Calculations on Cs3Bi2NbV2O12(130) surface [No. 15] with r2SCAN yield a surface energy of 0.37 J/m2.

With r2SCAN+rVV10, we obtain for the (210) surface of PdGeTe [P213] a surface energy of 0.96 J/m2.

With r2SCAN, we obtain for BaIrSi3(112) surface [No. 107] a surface energy of 0.94 J/m2.

With r2SCAN, we obtain for MnCoSi4(101) surface [No. 142] (treated as non-magnetic) (remark: may be polar) a surface energy of 2.07 J/m2.

With r2SCAN, we obtain for AlN(001) surface [No. 31] (remark: may be polar) a surface energy of 2.69 J/m2.

With r2SCAN+rVV10, we obtain for ScAsTe3(101) surface [No. 62] a surface energy of 0.28 J/m2.

Calculations on SrTiO3(11-26) surface [No. 167] with r2SCAN yield a surface energy of 1.22 J/m2.

With r2SCAN, we obtain for Rb4Ga4Ge19(110) surface [No. 218] a surface energy of 0.91 J/m2.

Calculations on PdTl(11-20) surface [No. 194] with r2SCAN yield a surface energy of 0.66 J/m2.

Calculations on LiNiAsO4(10-1) surface [No. 13] with r2SCAN+U yield a surface energy of 0.62 J/m2.

Calculations on LuHf3NiRh3Bi4(01-12) surface [No. 160] (treated as non-magnetic) with r2SCAN+rVV10 (remark: may be polar) yield a surface energy of 1.65 J/m2.

With r2SCAN+rVV10, we obtain for 1T-MoS2(10-13) surface (remark: perhaps lowered by a distortion) a surface energy of 0.29 J/m2.

Calculations on Ti2MoC3(10-11) surface [No. 194] with r2SCAN yield a surface energy of 2.78 J/m2.

With r2SCAN+rVV10, we obtain for InPb2Bi(111) surface [No. 123] a surface energy of 0.43 J/m2.

Calculations on Ba2Gd2O5(101) surface [No. 99] with r2SCAN (remark: may be polar) yield a surface energy of 0.75 J/m2.

Calculations on Li2In3Ge3(110) surface [No. 44] with r2SCAN yield a surface energy of 0.74 J/m2.

With r2SCAN, we obtain for LiLuO2(001) surface [No. 141] a surface energy of 0.88 J/m2.

With r2SCAN, we obtain for the (111) surface of Be2InGa3Sn2As8 [P-4] (remark: may be polar) a surface energy of 0.87 J/m2.

With r2SCAN, we obtain for the (120) surface of LuZrCdTl5 [Pmmm] a surface energy of 0.55 J/m2.

With r2SCAN+rVV10, we obtain for Hf2RhIrBi2(112) surface [No. 115] a surface energy of 1.74 J/m2.

Calculations on the (001) surface of Ru5Si3 [Pbam] with r2SCAN yield a surface energy of 2.27 J/m2.

With r2SCAN, we obtain for ScMg3Al5C6(001) surface [No. 8] a surface energy of 1.29 J/m2.

Calculations on V2MoH(105) surface [No. 119] with r2SCAN yield a surface energy of 2.68 J/m2.

Calculations on Sc2SiBSe(11-24) surface [No. 187] with r2SCAN yield a surface energy of 1.29 J/m2.

With r2SCAN+rVV10, we obtain for ordered Ga2Te1.75Se1.25(011) surface [No. 6] a surface energy of 0.49 J/m2.

Calculations on the (101) surface of ScMoBC [Cmcm] with PBEsol yield a surface energy of 1.99 J/m2.

Calculations on Ta2WSi6(109) surface [No. 139] with r2SCAN+rVV10 yield a surface energy of 2.52 J/m2.

Calculations on Mg2Ti3O8(210) surface [No. 212] with r2SCAN yield a surface energy of 1.13 J/m2.

Calculations on Ac2BiO2(312) surface [No. 64] with r2SCAN+rVV10 yield a surface energy of 0.83 J/m2.

With r2SCAN+rVV10, we obtain for KVCl6(123) surface [No. 82] a surface energy of 0.15 J/m2.

With r2SCAN, we obtain for ScGa2RhO6(20-1) surface [No. 11] a surface energy of 0.88 J/m2.

With r2SCAN, we obtain for Pd6HfO8(110) surface [No. 225] a surface energy of 1.23 J/m2.